CeTiF$_6$ (cerium titanium fluoride) [Immm] was studied in r2SCAN+U, where its effective hole mass along the crystallographic c axis equals 11 m_e, its hole mass along the b-axis equals 21 m_e and its m*$_h$,a equals 22 m_e.